DFT results

Formula, Case, Functional, Remark, Separation of cation layers 1 and 2 (layer 1 at the face with positive polarization charge) [Å], Separation of cation layers 2 and 3 (layer 1 at the face with positive polarization charge) [Å], Separation of cation layers 3 and 4 (layer 1 at the face with positive polarization charge) [Å]
Pca2_1 HfO2 (011) slab in vacuum (4 cation layers), "polarization along c, per 37 Å² cell: 3 H2O on each side, 1 H⁺ removed from the positive side and added to the negative side", r²SCAN+rVV10, not checked against measurements, 1.663, 1.846, 1.682